First-principles data

α-AlF3(01-12) at the hexacoordinated surface site, reaction Al(CH3CN)2* + 3 F* → Al vacancy + AlF3(CH3CN)2(g) at a top Al atom (originally bonded to 6 F), 1.92 nm² cell by HSE06-D3(BJ)//r2SCAN+rVV10 (remark: not checked against measurements; a state may be metastable) → E_des of the etch product 4.82 eV